DFT results

Task: estimate the SCAN result for TaW3C2N2 (Cm) (-0.8% uniaxial strain along [001]).
Answer: electronic DOS in a window of about ±0.2 eV centered on the Fermi energy 0.200 states/eV per atom

Q: What does DFT-r2SCAN give for 1T-NbS2 (P-3m1)?
A: The electronic DOS in a window of about ±0.2 eV centered on the Fermi energy is 0.604 states/eV per atom and the ⟨v_F⟩ is 4.481 10⁵ m/s.

Task: estimate the DFT-HSE06 result for AlCSc2Y (P4/mmm).
Answer: electronic DOS in a window of about ±0.2 eV centered on the Fermi energy 0.119 states/eV per atom, G_VRH 83.96 GPa, E_VRH 196.3 GPa, elastic modulus C11 212.3 GPa, elastic modulus C12 53.84 GPa and elastic modulus C13 32.69 GPa

Task: estimate the HISS result for D019 Co3Mo.
Answer: electronic DOS in a window of about ±0.2 eV centered on the Fermi energy 0.365 states/eV per atom, spin polarization around the Fermi energy 12.80 % and highest spin moment of any atom 1.923 μB

Q: What does MGGAC give for CoGe2MnY (I-4m2)?
A: The electronic DOS in a window of about ±0.2 eV centered on the Fermi energy is 0.664 states/eV per atom, the spin polarization around the Fermi energy is -8.82 % and the highest spin moment of any atom is 3.397 μB.

Task: estimate the DFT-PBEsol result for Au7Ni2 (P-31m) (-1.5% uniaxial strain along [1-100], other dimensions held).
Answer: electronic DOS in a window of about ±0.2 eV centered on the Fermi energy 0.598 states/eV per atom, strain energy 2.719 meV atom⁻¹ and uniaxial stress (tension positive) -3.803 GPa

Task: estimate the r²SCAN-L result for FeNi6 (R-3m).
Answer: electronic DOS in a window of about ±0.2 eV centered on the Fermi energy 1.255 states/eV per atom, spin polarization around the Fermi energy -74.89 % and highest spin moment of any atom 2.626 μB

Task: estimate the DFT-PBEsol result for Cu2InRh (Pmm2).
Answer: electronic DOS in a window of about ±0.2 eV centered on the Fermi energy 0.445 states/eV per atom, G_VRH 55.14 GPa, E_VRH 147.6 GPa, Poisson's ratio (Hill) 0.338, longitudinal wave speed c_L in a polycrystal 4.729 km s⁻¹ and transverse acoustic velocity v_T in polycrystalline form 2.340 km s⁻¹

Task: estimate the AM05 result for CaNiO2 (P4/mmm) (at 4 GPa).
Answer: electronic DOS in a window of about ±0.2 eV centered on the Fermi energy 0.660 states/eV per atom, ⟨v_F⟩ 2.478 10⁵ m/s, spin polarization around the Fermi energy -54.13 % and highest spin moment of any atom 0.392 μB

Q: What does DFT-r2SCAN give for Al2Cr2N5V (R3m) (lattice fixed to that of Hf2VCr2N5) (remark: doubtful)?
A: The electronic DOS in a window of about ±0.2 eV centered on the Fermi energy is 0.112 states/eV per atom, the spin polarization around the Fermi energy is -94.81 % and the highest spin moment of any atom is 2.931 μB.

Task: estimate the rev-vdW-DF2 result for NbS2Se2Ti (R3m) (external pressure of 3 GPa).
Answer: electronic DOS in a window of about ±0.2 eV centered on the Fermi energy 0.686 states/eV per atom

Task: estimate the rSCAN result for Al3TaTi2 (Cmmm).
Answer: electronic DOS in a window of about ±0.2 eV centered on the Fermi energy 0.600 states/eV per atom